At the LAK level, AuSn (space group P2<sub>1</sub>/m) (remark: doubtful: it includes the strain energy of another functional's geometry) shows an energy relative to the P63/mmc phase of 20.39 meV atom⁻¹.